Simulation summary

Task: estimate the r²SCAN+D3(BJ) result for HfPt2Se4TeS (P1) (remark: doubtful: it includes the strain energy of another functional's geometry).
Answer: alloy formation enthalpy from the Cm parent compounds HfPt2Se4Te2 and HfPt2Se4S2 4.396 meV per atom